1. chalcopyrite ZnSnSb2: PET-OMAD-S (machine-learned potential) formation energy per atom -0.02 eV atom⁻¹